DFT results

[DFT (r2SCAN)] intermetallic HfAuZn4(11-20) surface in #191, film thickness 4.3 Å: surface energy σ = 1.23 J/m²